Simulation summary

the gas-phase reaction SiF3(SMe) → SiF3 + SMe was studied in PBE0-D3(BJ) (remark: not checked against measurements), where its bond dissociation enthalpy, ΔH_298 equals 376.2 kJ/mol and its reaction entropy change at 298 K, 1 bar equals 163 J/(mol K). La-doped polar orthorhombic HfO2 (Pca2₁) with La on 18.8% of cation sites and charge-compensating vacancies on 4.69% of O sites (stress-free, one quasi-random Hf26La6O61 cell, single domain, axis 1 the long one and 3 along the polarization as counted from fluorite) was studied in DFT-HSE06 (remark: not checked against measurements; the polar phase is strongly distorted), where its elastic constant C44 equals 78 GPa, its elastic constant C55 equals 67 GPa and its elastic constant C66 equals 69 GPa. gaseous TaI (name: tantalum monoiodide) was studied in ωB97M-V//ωB97X-D3(BJ) (remark: not checked against measurements; includes a large, rough spin-orbit shift; a ground state's spin is unsure), where its electron affinity (adiabatic) equals 1.93 eV. Within DFT-PBEsol, Hf0.5Zr0.5O2 in the polar orthorhombic Pca2_1 structure doped with Ge at 6.25% of cation sites and containing uncompensated O vacancies at 1.56% of O sites (stress-free, one quasi-random Hf15Zr15Ge2O63 cell) (remark: not checked against measurements) is found to have an a-axis lattice constant of 5.257 Å, a b-axis lattice constant of 5.020 Å and a c-axis lattice parameter of 5.061 Å. aqueous [Fe(C2H7NO)(H2O)4]²⁺ (octahedral, quintet, ligand bound by 1 alcohol OH and 1 amine N, protonated at coordinated alcohol O; ligand, in any protonation state: ethanolamine) was studied in ωB97M-V/SMD//B3LYP-D4 with no outer waters, where its IAO partial charge of Fe equals 1.42 e, its intrinsic atomic orbital charge on the ethanolamine ligand equals 0.21 e, its IAO charge per coordinated H2O (avg.) equals 0.09 e, its q_IAO(most positive H) equals 0.437 e and its atomic spin population of iron equals 3.79. Within RPBE on rescaled rev-vdW-DF2 geometries, the Si_Ta antisite 1.2 Å below the Si-terminated TaSi2(10-12) surface (Si relaxes off the site) (remark: the same calculation in rev-vdW-DF2 missed its lab check on pure metals) is found to have a formation energy of substitutional Si on the Ta site (referenced to the elemental solids) of 2.32 eV and an energy of the impurity at this site relative to the same kind of site 4.2 Å deep (negative means more stable here) of -1.58 eV. A surface Ru atom (bonded to 9 Ru, and to 2 C of the adsorbate; 0.1 Å above the adsorbate-free surface's top heavy atom; one of 2 alike) beside reacted thiophene (rearranged) on clean (0001) surface of ruthenium (coverage 0.99 per nm²) was studied in r2SCAN+rVV10 (remark: other products may be lower), where its shortest Ru–Ru bond length equals 2.63 Å, its longest Ru–Ru bond length equals 2.78 Å, its shortest Ru–C bond length to the adsorbate equals 2.16 Å and its longest Ru–C(ads) bond length equals 2.38 Å. Within DFT-r2SCAN, an In atom (with a share of the trapped electrons; neighbours O at 2.22, 2.23 and 2.26 Å; nearest metal Ga at 2.85 Å; 4.18 Å from the defect) at interstitial H (charge -1; as a hydroxyl; nearest metals Ga at 2.5 Å, In at 2.7 Å, Ga at 3.2 Å, In at 3.2 Å and Ga at 3.5 Å) in a-InGaZnO (In:Ga:Zn = 2:2:1) (remark: such values missed their lab check, which had only other elements; a learned potential made the glass; it may ionize in a larger cell; metals trap two of the electrons, and in HSE06 such forms are almost never as stable as charge +1; includes a lasting rearrangement of the glass) is found to have a nuclear quadrupole interaction constant C_Q(¹¹⁵In) of -286 MHz and an asymmetry parameter η of the electric field gradient tensor of 0.16. Within optB88-vdW//r2SCAN+rVV10, (cyclopentadienyl)trimethoxohafnium adsorbed on a full inhibitor layer of aniline (bound by aniline → C6H6N* + ½ H2; 2.0 per nm²) on bare tungsten(110) (1.48 nm² cell) (remark: not checked against measurements) is found to have an E_ads of the molecule (negative = bound) of -1.18 eV. the Σ5 (430)/(100)[001] asymmetric tilt grain boundary in CsCl-type NiAl was studied in DFT-r2SCAN (remark: not checked against measurements), where its work of separation of the interface equals 3.20 J/m2. the reaction CH3OH* → CH2OH* + H* on Mo(110) precovered with 1.7 PhEt per nm² (1.75 nm² cell, PhEt: ethylbenzene) was studied in harmonic transition-state theory on r2SCAN+rVV10//rev-vdW-DF2 (remark: the same calculation in rev-vdW-DF2 missed its lab check on clean surfaces' barriers; the search may have missed a lower arrangement of the layer), where its log10 kf(200 °C) in s⁻¹ equals 6.8, its log10 kf(300 °C) in s⁻¹ equals 7.7, its log10 kf(400 °C) in s⁻¹ equals 8.3 and its log10(k_rev/s⁻¹) at 300 °C, per site at unit coverages equals 0.8. an isolated pair of neutral P and V atoms (lowest electronic state found, spin-unrestricted) was studied in scalar-relativistic r2SCAN, where its Nα − Nβ at R = 0.15 Å equals 0.00, its Nα − Nβ at R = 0.2 Å equals 0.00, its Nα − Nβ at R = 0.25 Å equals 0.00, its Nα − Nβ at R = 0.3 Å equals 2, its Nα − Nβ at R = 0.35 Å equals 0.00 and its Nα − Nβ at R = 0.4 Å equals 0.00. Within TASK, orthorhombic TiNi2Cu [Pmmn] (with the a axis shorter than b) (remark: not checked against measurements) is found to have an areal ballistic conductance for transport normal to the (111) plane of 0.629 ×10¹⁵ S/m² and an orientation-averaged ballistic conductance per unit area of 0.636 ×10¹⁵ S/m². Within RPBE//rev-vdW-DF2, tetragonal W2B (ditungsten boride) [I4/mcm] (remark: not checked against measurements) is found to have a ΔHf of -0.26 eV/atom. In experiments on it, the formation enthalpy is -65.3 kJ/mol (tetragonal C16 CuAl2-type, 298 K). Within transition-state theory on HSE06-D3(BJ)//r2SCAN+rVV10, the reaction [C4H9O3P]H* + MoO2Cl2 → [C4H9O3P]MoOCl2(OH)* at a full inhibitor layer of butylphosphonic acid (bound by BuPO3H2 + OH* → PC4H10O3* + H2O; 5.4 per nm²) on amorphous Al2O3 with 7.2×10¹⁴ OH/cm² (1.11 nm² cell, gas at 10 Pa) (remark: not checked against measurements; an unconfirmed saddle; one patch of a glass that a learned potential made; the reference layer relaxed to a lower form; the slab has a lower form; with estimated vibrations) is found to have an activation energy for reaction out of the adsorbed state from the Arrhenius equation at 400 °C of 1.39 eV, a log10 of the rate constant from the adsorbed state in s⁻¹ at 400 °C of 1.9, a common logarithm of the rate coefficient for the reverse process (per second) at 400 °C of 5.9 and a log10 of the gross forward rate per site in s⁻¹ at 400 °C, not corrected for the reverse reaction of -8.0. Within r2SCAN+rVV10, the reaction Si-OH + NH3 → Si-NH2 + H2O of one molecule with one Si-OH bond in amorphous SiO2 with one OH group per six Si atoms (Si36O75H6 model) (at one 1.61 Å bond picked as typical, with the attacked Si bonded to 4 O, and the leaving O to 1 H and 1 Si at an angle of 119° to the bond, with the molecule beside it, before it reacts) (remark: the glass is a bond-switching model) is found to have a distance between the attacked Si and the leaving O of 1.65 Å, a Si···N separation of the attacked centre and the guest molecule's N of 2.07 Å, a r(N_mol···H_transferred) of 1.02 Å and a r(leaving O···transferred H) of 2.56 Å.